Task: estimate the optB86b-vdW result for CSi3 (R3m) (remark: doubtful).
Answer: mean density of states in a window of roughly ±0.4 eV centred on EF 0.206 states/eV per atom

Task: estimate the r²SCAN result for a Mg_Au× center in Mg6AuAg (P4/mmm) (supercell of 32 atoms).
Answer: mean density of states in a window of roughly ±0.4 eV centred on EF 0.326 states/eV per atom

Task: estimate the PBE result for WAlN2 (P3m1).
Answer: mean density of states in a window of roughly ±0.4 eV centred on EF 0.557 states/eV per atom

Task: estimate the LAK result for delta-AuSn (P6_3/mmc) (remark: doubtful).
Answer: mean density of states in a window of roughly ±0.4 eV centred on EF 0.284 states/eV per atom

Q: What does PBE give for ordered Si0.5Sn0.375Ge0.125 (Pm-3m)?
A: The mean density of states in a window of roughly ±0.4 eV centred on EF is 0.609 states/eV per atom and the frequency of the highest optical mode at Γ in the computed cell is 243.5 cm-1.

Q: What does PBE+D3 give for a Sb_P× center (site 2 of 2) in Ga3P2Sb (P3m1) (supercell of 24 atoms)?
A: The mean density of states in a window of roughly ±0.4 eV centred on EF is 0.049 states/eV per atom.

Q: What does SCAN give for a Sb_Si center in SrAlSi (P-6m2) (1 out of 8)?
A: The mean density of states in a window of roughly ±0.4 eV centred on EF is 0.393 states/eV per atom.

Q: What does r²SCAN give for a Bi_Zr center in ordered Zr0.25Ti0.75N (Cmmm) (1 out of 4)?
A: The mean density of states in a window of roughly ±0.4 eV centred on EF is 0.430 states/eV per atom.